Simulation summary

[PBEsol] Si (space group Fd-3m), (111)[11-2] shear at a constant hydrostatic pressure of 8 GPa, other stress components relaxed, stress and strain relative to the hydrostatic state: shear force per unit deformed area at 21% shear strain = 5.21 GPa, shear force per unit deformed area at 22.8% shear strain = 5.21 GPa, shear force per unit deformed area at 24.5% shear strain = 5.21 GPa, shear force per unit deformed area at 26.2% shear strain = 5.15 GPa, shear force per unit deformed area at 28% shear strain = 4.95 GPa
[r2SCAN] AlN (space group P6₃mc), WZ, (10-10)[-12-10] shear loading, other σ_ij = 0: shear force per unit deformed area at 1.4% shear strain = 1.91 GPa, shear force per unit deformed area at 3.5% shear strain = 4.72 GPa, shear force per unit deformed area at 7% shear strain = 9.18 GPa, shear force per unit deformed area at 10.5% shear strain = 13.0 GPa, shear force per unit deformed area at 14% shear strain = 16.2 GPa, shear force per unit deformed area at 17.5% shear strain = 18.5 GPa
[PBEsol] BaTiO₃ (space group P4mm), tetragonal perovskite structure, in shear on (010) along [100], other stresses relaxed (remark: in r2SCAN the structure is unstable, or nearly so, even before it's strained): shear force per unit deformed area at 1.4% shear strain = 1.74 GPa, shear force per unit deformed area at 3.5% shear strain = 4.35 GPa, shear force per unit deformed area at 7% shear strain = 8.71 GPa, shear force per unit deformed area at 10.5% shear strain = 13.1 GPa, shear force per unit deformed area at 14% shear strain = 17.4 GPa, shear force per unit deformed area at 17.5% shear strain = 21.4 GPa
[PBEsol] Ge (space group Fd-3m), ordered alloy with tin at a site fraction x = 1/2 on the germanium sublattice, charge-neutral GeSn cell with F-43m symmetry, sheared on the (111) plane in the [11-2] direction, remaining stresses relaxed to zero: shear force per unit deformed area at 1.4% shear strain = 0.34 GPa, shear force per unit deformed area at 3.5% shear strain = 0.83 GPa, shear force per unit deformed area at 7% shear strain = 1.57 GPa, shear force per unit deformed area at 10.5% shear strain = 2.20 GPa, shear force per unit deformed area at 14% shear strain = 2.66 GPa, shear force per unit deformed area at 17.5% shear strain = 2.99 GPa